Computed values

Within r2SCAN+SOC, Zn on the Ag site (Zn_Ag) in Mo7Ag [C2/m, #12] (sublattice concentration 1/4) is found to have a density of states within about 0.4 eV of the Fermi level of 0.654 states/eV per atom.